{"compound": "1T-titanium diselenide", "space_group": "P-3m1", "system": "two-dimensional crystal, 3-layer", "method": "vdW-DF", "D(E) averaged from about 0.2 eV below to about 0.2 eV above E_F [states/eV per atom]": 0.258}
{"compound": "W2VSi6 (001)", "space_group": "Fmmm", "system": "d_slab = 13.6 Å", "method": "DFT (PBE)", "D(E) averaged from about 0.2 eV below to about 0.2 eV above E_F [states/eV per atom]": 0.561}
{"compound": "AlNb (11-20)", "space_group": "P-6m2", "system": "d_slab = 5.9 Å", "method": "DFT (PBEsol)", "remark": "doubtful", "D(E) averaged from about 0.2 eV below to about 0.2 eV above E_F [states/eV per atom]": 0.819}
{"compound": "Sn2CuAu (010)", "space_group": "Pnnm", "system": "d_slab = 7.2 Å", "method": "WC", "D(E) averaged from about 0.2 eV below to about 0.2 eV above E_F [states/eV per atom]": 0.500}
{"compound": "LaCuSbO", "space_group": "P4/nmm", "system": "(100) surface, 6.1 Å film", "method": "PW91", "D(E) averaged from about 0.2 eV below to about 0.2 eV above E_F [states/eV per atom]": 0.138}
{"compound": "NiPtFeMn (110)", "space_group": "P4mm", "system": "d_slab = 5.7 Å", "method": "DFT (PBEsol)", "D(E) averaged from about 0.2 eV below to about 0.2 eV above E_F [states/eV per atom]": 0.870, "near-E_F spin polarization [%]": -43.88, "maximum local spin moment [μB]": 3.869}
{"compound": "Ta2NbCN2", "space_group": "Amm2", "system": "(010) surface, 4.6 Å film", "method": "DFT (PBE)", "D(E) averaged from about 0.2 eV below to about 0.2 eV above E_F [states/eV per atom]": 1.021}
{"compound": "Au2La", "system": "slab model of the (110) surface, thickness ≈ 8 Å, Pd substituted for the outermost Au", "method": "r2SCAN meta-GGA", "D(E) averaged from about 0.2 eV below to about 0.2 eV above E_F [states/eV per atom]": 0.575}
{"compound": "TaTiSi4", "space_group": "Amm2", "method": "DFT (PBE)", "D(E) averaged from about 0.2 eV below to about 0.2 eV above E_F [states/eV per atom]": 0.453}
{"compound": "rhenium (Re)", "space_group": "P63/mmc", "method": "WC", "D(E) averaged from about 0.2 eV below to about 0.2 eV above E_F [states/eV per atom]": 0.711, "average Fermi velocity [10⁵ m/s]": 5.398}
{"compound": "Co3Cu2", "space_group": "Immm", "system": "(001) surface, 6.3 Å film", "method": "vdW-DF-cx", "D(E) averaged from about 0.2 eV below to about 0.2 eV above E_F [states/eV per atom]": 1.002, "near-E_F spin polarization [%]": -68.77, "maximum local spin moment [μB]": 1.655}
{"compound": "Na4PdPtAs4", "space_group": "C2/m", "method": "DFT (PBE)", "remark": "doubtful", "D(E) averaged from about 0.2 eV below to about 0.2 eV above E_F [states/eV per atom]": 0.160}
{"compound": "NiAuLi2O4 (100)", "space_group": "I-4m2", "system": "d_slab = 8.6 Å", "method": "DFT (PBE)", "remark": "doubtful", "D(E) averaged from about 0.2 eV below to about 0.2 eV above E_F [states/eV per atom]": 0.366}
{"compound": "TiHfN2", "space_group": "P4/mmm", "method": "DFT (PBEsol)", "D(E) averaged from about 0.2 eV below to about 0.2 eV above E_F [states/eV per atom]": 0.400, "average Fermi velocity [10⁵ m/s]": 7.478}
{"compound": "NiAs-type NiBi (10-10)", "space_group": "P63/mmc", "system": "d_slab = 10.7 Å", "method": "DFT (PBE)", "D(E) averaged from about 0.2 eV below to about 0.2 eV above E_F [states/eV per atom]": 0.678}
{"compound": "IrRu (11-20)", "space_group": "R-3m", "system": "d_slab = 4.1 Å", "method": "DFT (PBEsol)", "D(E) averaged from about 0.2 eV below to about 0.2 eV above E_F [states/eV per atom]": 1.187}
{"compound": "InCuAu (001)", "space_group": "Cmcm", "system": "d_slab = 4.5 Å", "method": "DFT (PBE)", "D(E) averaged from about 0.2 eV below to about 0.2 eV above E_F [states/eV per atom]": 0.412}
{"compound": "hcp ruthenium", "method": "LDA (VWN)", "D(E) averaged from about 0.2 eV below to about 0.2 eV above E_F [states/eV per atom]": 0.792}
{"compound": "CuIrBeLi (110)", "space_group": "F-43m", "system": "d_slab = 7.8 Å", "method": "DFT (PBEsol)", "D(E) averaged from about 0.2 eV below to about 0.2 eV above E_F [states/eV per atom]": 0.294}
{"compound": "ZrSeTe", "space_group": "P3m1", "system": "two-dimensional crystal, 3-layer", "method": "DFT-LDA", "D(E) averaged from about 0.2 eV below to about 0.2 eV above E_F [states/eV per atom]": 0.237}
{"compound": "PtNiSi2", "system": "(110) film, about 9 Å thick, with Co for the outermost Ni", "method": "DFT (PBE)", "D(E) averaged from about 0.2 eV below to about 0.2 eV above E_F [states/eV per atom]": 0.424}
{"compound": "WTaO4", "system": "slab model of the (100) surface, film thickness ca. 10 Å, Miller indices {110} referred to the underlying tetragonal lattice", "method": "DFT (PBEsol)", "D(E) averaged from about 0.2 eV below to about 0.2 eV above E_F [states/eV per atom]": 0.459}
{"compound": "PdTa2S6", "space_group": "C2/m", "method": "r2SCAN meta-GGA", "D(E) averaged from about 0.2 eV below to about 0.2 eV above E_F [states/eV per atom]": 0.092}
{"compound": "Mo2TiHfC4", "space_group": "C2/m", "method": "DFT (PBE)", "D(E) averaged from about 0.2 eV below to about 0.2 eV above E_F [states/eV per atom]": 0.338, "polycrystalline shear modulus in the Voigt-Reuss-Hill approximation [GPa]": 187.6, "aggregate Young's modulus Y (VRH) [GPa]": 460.5, "Poisson's ratio (Voigt–Reuss–Hill average)": 0.228, "longitudinal wave velocity of the polycrystalline aggregate [km s⁻¹]": 7.713, "S-wave velocity of the polycrystalline material [km s⁻¹]": 4.581}